First-principles data

r2SCAN+rVV10 predicts that a C atom (bonded to O and 2 C, and to O of the surface) of intact adsorbed hexafluoroacetylacetone (enol) on HfO₂(001) (monoclinic, clean surface) (0.95 nm⁻² coverage) (remark: the surface is metastable, as it has a lower form; at best metastable, as a reacted form is lower; a bond of the surface opens) has a length of the C–O bond of 1.47 Å, a smallest bond length d(C–C) of 1.50 Å, a length of the longest carbon–carbon bond of 1.54 Å, a C(adsorbate)-O(surface) bond distance of 1.35 Å and a Δz above the uppermost heavy atom of the adsorbate-free surface of 1.2 Å.

r2SCAN+rVV10 predicts that a C atom (bonded to O and S, and to 2 Mo of the surface) of intact adsorbed COS on clean Mo(110) (0.89 nm⁻² coverage) (remark: partly dissociated, with a bond stretched by over 18%; at best metastable, as a reacted form is lower) has a length of the C–O bond of 1.35 Å, a length of the C–S bond of 1.86 Å, a shortest C–Mo bond length to the surface of 2.11 Å, a d_max(C–Mo_surf) of 2.18 Å and a Δz above the uppermost heavy atom of the adsorbate-free surface of 1.5 Å.

r2SCAN+rVV10 predicts that a C atom (bonded to O and 2 C, and to N of the surface) of intact adsorbed hexafluoroacetylacetone (enol) on a-Si₂N₂O carrying 1.7 NH₂, 3.4 OH and 3.4 NH groups per square nanometre (0.85 nm⁻² coverage) (remark: one small patch, and a learned potential made the glass; the surface is metastable, as it has a lower form; at best metastable, as a reacted form is lower) has a length of the C–O bond of 1.38 Å, a smallest bond length d(C–C) of 1.48 Å, a length of the longest carbon–carbon bond of 1.55 Å, a C(adsorbate)-N(surface) bond distance of 1.52 Å and a Δz above the uppermost heavy atom of the adsorbate-free surface of 0.5 Å.

r2SCAN+rVV10 gives a C atom (bonded to 2 O, and to N and 2 Ta of the surface) of intact adsorbed CO2 on clean, distorted cubic TaN(100) surface (0.65 nm⁻² coverage) (remark: the thin slab distorts; the surface is metastable, as it has a lower form; a bond of the surface opens) a length of the C–O bond of 1.37 Å, a C(adsorbate)-N(surface) bond distance of 1.41 Å, a C(adsorbate)-Ta(surface) bond distance of 2.27 Å and a Δz above the uppermost heavy atom of the adsorbate-free surface of 1.0 Å.

r2SCAN+rVV10 gives a C atom (in a molecule with no bond to the surface; bonded to O and 2 C; one of 2 alike) of intact adsorbed 2,2,6,6-tetramethyl-3,5-heptanedione (enol) on β-Si₃N₄(0001) surface with 6.0 NH₂ and 6.0 NH groups per nm² (0.67 nm⁻² coverage) a length of the C–O bond of 1.26 Å, a smallest bond length d(C–C) of 1.43 Å, a length of the longest carbon–carbon bond of 1.53 Å and a Δz above the uppermost heavy atom of the adsorbate-free surface of 3.3 Å.

r2SCAN+rVV10 gives a C atom (in C11H10Co2O5; bonded to O and Co, and to Pt of the surface; one of 3 alike) of the adsorbed product of the step CCTBA → CO* + C11H10Co2O5* (CCTBA dissociates at its Co-C bond) on bare Pt(111) (coverage 0.94 per nm²) (remark: the program warned about the relaxation's electronic state; the product may have lower forms) a length of the C–O bond of 1.17 Å, a length of the C–Co bond of 1.97 Å, a C(adsorbate)-Pt(surface) bond distance of 1.96 Å and a Δz above the uppermost heavy atom of the adsorbate-free surface of 2.1 Å.

r2SCAN+rVV10 gives a C atom (bonded to O and Co, and to 3 Ru of the surface) of intact adsorbed Co(CO)3(NO) on clean Ru(0001) (0.99 nm⁻² coverage) (remark: partly dissociated, with a bond stretched by over 18%) a length of the C–O bond of 1.22 Å, a length of the C–Co bond of 1.84 Å, a shortest C–Ru bond length to the surface of 2.10 Å, a d_max(C–Ru_surf) of 2.47 Å and a Δz above the uppermost heavy atom of the adsorbate-free surface of 1.7 Å.

r2SCAN+rVV10 predicts that a C atom (bonded to O and Mo, and to Cu of the surface) of intact adsorbed Mo(CO)6 on bare Cu2O(111) (coverage 0.81 per nm²) (remark: another termination may be more stable; the surface is metastable, as it has a lower form; partly dissociated, with a bond stretched by over 18%; includes a rearrangement of the slab; a bond of the surface opens) has a length of the C–O bond of 1.16 Å, a length of the C–Mo bond of 2.09 Å, a C(adsorbate)-Cu(surface) bond distance of 1.98 Å and a Δz above the uppermost heavy atom of the adsorbate-free surface of 1.4 Å.

PBEsol at r2SCAN's lattice gives the C-Sr pair (C_O–Sr_Zr) in monoclinic ZrO₂ (charge state -2, 4-fold coordinated O site, C1 symmetry) (remark: the structure may be metastable in r2SCAN) a bond length r(C–O) in the defect centre of 1.523 Å.